Computed values

Calculations on K$_2$Ge$_3$O$_7$ [P4$_2$/mnm, tetragonal] with HSE yield a computed lowest direct bandgap of 4.49 eV.

In experiments on Cu2O (Pn-3m), the band gap is 2.1 eV (direct). Calculations on Cu2O [Pn-3m] with r2SCAN+rVV10 yield a computed lowest direct bandgap of 0.81 eV.